Computed values

Li4Pd2AgAl [R-3m]
functional: rev-vdW-DF2
DOS near EF (about ±0.2 eV): 0.317 states/eV per atom

LiNbNCl [P6̄m2, hexagonal]
functional: PBE+D3(BJ)
DOS near EF (about ±0.2 eV): 0.549 states/eV per atom

RuIr [R3̄m, rhombohedral]
functional: AM05
DOS near EF (about ±0.2 eV): 0.930 states/eV per atom
average Fermi velocity: 6.775 10⁵ m/s

Ge₅Sn [I4̄m2, tetragonal]
functional: GGA-PBE
DOS near EF (about ±0.2 eV): 0.059 states/eV per atom